Computed values

Q: What does HSE06 on r2SCAN geometries give for an O atom (bonded to 1 In, 1 Ga and 2 Zn; 3.15 Å from the defect) at interstitial H (charge +1; as a hydroxyl; nearest metals In at 2.6 Å, In at 2.6 Å, Zn at 2.8 Å, Ga at 3.0 Å and Ga at 3.0 Å) in amorphous InGaZnO4 with a low mass density of 5.53 g cm⁻³ (remark: such values missed their lab check; a learned potential made the glass)?
A: The NQCC C_Q for ¹⁷O is -2.30 MHz.